First-principles data

ωB97M-V/SMD//B3LYP-D4 gives the aqueous cleavage of the Ga-P bond of Ga(OH)2(H2O)-PH2 (a cluster model of GaP) by water (helped by NH3) (3 further explicit waters, etchant at 1 mol/L, hydrolysis) (remark: this method missed its lab check; in ωB97M-V/SMD it lies below a neighboring minimum, so is no barrier from that side; includes the metal's uptake of water; the metal may hold too few waters) a Gibbs free energy ΔG at 25 °C of the second transition state, in which the Ga–P bond breaks and H is transferred, referenced to infinitely separated reactants of 2.3 kJ mol⁻¹.